With HISS, we obtain for C_O defect near the interface between amorphous HfO2 and the amorphous In2O3 beneath it (at a depth of 2.3 Å in amorphous In2O3 from interface 1) (remark: one site in one model; one charge is only metastable; includes a wider rearrangement of the stack; an unsure charge correction; the same calculation in HSE06 missed its lab check) a trap energy ET − EV for the +6/+4 transition, with respect to the a-In2O3 valence band of 4.08 eV.